We ran DFT (r2SCAN) on an added helium atom in amorphous Ta₄N₅ (average over simulation cells, zero-point energy not included) (remark: not checked against measurements; a cell of the glass isn't fully settled; a learned potential made the glass) and found that its ΔE_sol,min per atom (He gas reference) is 0.72 eV.